DFT results

- TiMn₂O₆ (P3̄1m): GGA-PBEsol (remark: not the ground state; doubtful) m_e* 2.65 m₀
- ordered Mg₀.₈Zn₀.₂S₀.₂Te₀.₆Se₀.₂ (P1): GGA-PBEsol m_e* 0.17 m₀
- ScTeI (Pmmn), sheet, 1 layer: HISS (remark: doubtful) m_e* 0.45 m₀
- CdBeZnHgTe₄ (I4̄): GGA-PBEsol m_e* 0.08 m₀
- Fr₂PdBr₆ (Fm3̄m): r²SCAN m_e* 0.70 m₀
- Be2H3BO5 (P1), sheet, 1 layer: rVV10 m_e* 0.92 m₀
- AgCuHgSiS4 (I-4): LDA (remark: doubtful: the gap is so narrow that the bands may be inverted) m_e* 0.09 m₀
- MgCd2STe2 (P3m1): SG4 m_e* 0.11 m₀
- ordered W₀.₄Mo₀.₆S₂ (Cm): rVV10 (remark: doubtful) m_e* 0.71 m₀
- 3R-Lu₂CCl₂: r²SCAN m_e* 0.51 m₀
- KBiSTe (R3m): SG4 m_e* 0.16 m₀
- ordered AlP₀.₄As₀.₆ (C2): GGA-PBEsol (remark: doubtful) m_e* 0.31 m₀
- strontium arsenide (Sr₃As₂) (Immm): sX-LDA m_e* 0.17 m₀
- germanium(II) oxide (GeO) (Pca2₁), isolated sheet, thickness of 2 layers: HSEsol m_e* 0.79 m₀
- SrCaU2O8 (P2/m): HSE (remark: doubtful) m_e* 3.19 m₀
- ScSe₂ (P1̄), isolated sheet, 1-layer: SCAN+rVV10 m_e* 0.89 m₀
- Ba2SrS3 (P-3m1): HLE17 m_e* 0.53 m₀
- InPbClI2 (Cmcm): r2SCAN+rVV10 m_e* 0.42 m₀
- LiZn₂GaSe₄ (I4̄2m): TASK m_e* 0.24 m₀
- AsSeCl (P3m1), sheet, 2 layers: rev-vdW-DF2 m_e* 0.28 m₀
- CsLiTlBi (R3m): r²SCAN m_e* 0.28 m₀
- Ca₂CdAsBi (Cmc2₁): GGA-PBEsol (remark: doubtful: the gap is so narrow that the bands may be inverted) m_e* 0.06 m₀
- Sn2Ge3SeTe4 (R3m): r²SCAN m_e* 0.25 m₀
- CaZrGe₂O₇ (C2): r²SCAN m_e* 0.50 m₀
- ordered Al₀.₆₂₅In₀.₁₂₅Ga₀.₂₅Te₀.₂₅Se₀.₇₅ (Pm): r2SCAN+D3(BJ) (remark: doubtful) m_e* 0.39 m₀
- RbK₂Tl₃I₆ (C2/m): GGA-PBEsol (remark: doubtful: it relaxed to a cell whose proportions differ from the given one's by over 8%) m_e* 0.39 m₀
- ordered Cu₂HgSn₀.₅Ge₀.₅S₄ (Amm2): TASK m_e* 0.12 m₀
- RbKScSbTe4 (P2/m): GGA-PBEsol m_e* 0.20 m₀
- Hf₂SnS₆ (P3̄1m): HSE12s m_e* 0.52 m₀
- Ag₂SiTe₃ (Cmc2₁): GGA-PBEsol m_e* 0.07 m₀
- Sr₂Ca₄SeTe₅ (C2/m): GGA-PBEsol (remark: doubtful) m_e* 0.34 m₀
- Sb₄Sc₃BiSe₆Te₆ (Pm): r2SCAN+D3(BJ) m_e* 0.25 m₀